## CrF3(01-12) surface at its five-coordinated site, reaction Cr(Me2amd)* + 2 F* → Cr vacancy + CrF2(Me2amd)(g) (Me2amd = N,N'-dimethylacetamidinate) at a top Cr atom (originally bonded to 5 F), in-plane supercell area: 1.27 nm2
r²SCAN+rVV10 results
remark: not checked against measurements; includes a rearrangement of the surface
energy required for desorption of the etch product: 7.54 eV